{"formula": "clean (0001) surface of ruthenium in comparison with amorphous Ta₂O₅ bearing 4.7 OH per square nanometer", "case": "initial uptake of (1-ethyl-1,4-cyclohexadiene)(ethylbenzene)ruthenium with no inhibitor, precursor pressure of 10 Pa", "xc": "transition-state theory on rev-vdW-DF2//r2SCAN+rVV10 (no better than guessing on published processes)", "remark": "this method missed its lab check on sticking probabilities; first steps on ideal surfaces, not a film's selectivity; one patch of a glass that a learned potential made; the limits are for a further step that takes 1 s or no time; the slab has a lower form; this approach missed its lab check on selectivity; uptake on Ru(0001) may be too high; uptake on Ta2O5 may be too low", "lower limit of log10 of the uptake-rate ratio Ru(0001)/Ta₂O₅ at 150 °C": 1.5, "lower limit of log10 of the uptake-rate ratio Ru(0001)/Ta₂O₅ at 250 °C": 2.5, "lower limit of log10 of the uptake-rate ratio Ru(0001)/Ta₂O₅ at 350 °C": 3.2, "upper limit of log10 of the uptake rate on Ru(0001) over that on Ta₂O₅ at 150 °C": 13.2, "upper limit of log10 of the uptake rate on Ru(0001) over that on Ta₂O₅ at 250 °C": 14.5, "upper limit of log10 of the uptake rate on Ru(0001) over that on Ta₂O₅ at 350 °C": 15.3}